Formula & Symmetry & Method & Result \\
\hline
C$_{8}$H$_{6}$O$_{5}$Pb & P2$_{1}$/c, no. 14 & r2SCAN+rVV10 shifted to the HSE06 gap & refractive index at 589 nm (along b) 1.75; refractive index at 589 nm (at 16° from c) 1.93; refractive index at 589 nm (at 35° from a) 2.12 \\
KSnAsS$_{5}$ & Pbam, no. 55 & r2SCAN+rVV10 & elastic constant (C11) 29.5 GPa; elastic constant (C12) 16.1 GPa; elastic constant (C13) 9.0 GPa; elastic constant (C22) 32.4 GPa; elastic constant (C23) 10.5 GPa; elastic constant (C33) 62.9 GPa \\
CaPdP & P-6m2 & r²SCAN & nearest neighbours (Pd–P) 2.35 Å; nearest neighbours (Ca–P) 3.13 Å; nearest neighbours (Ca–Pd) 3.13 Å \\
Ti5B2Sb & I4/mcm & r²SCAN & electrons per atom (filled shells, Ti 3d) 2.9; band centre from the Fermi level (filled shells, Ti 3d) -1.56 eV; electrons per atom (filled shells, B 2p) 2.7; band centre from the Fermi level (filled shells, B 2p) -2.82 eV; electrons per atom (filled shells, Sb 5s) 1.5; band centre from the Fermi level (filled shells, Sb 5s) -10.57 eV \\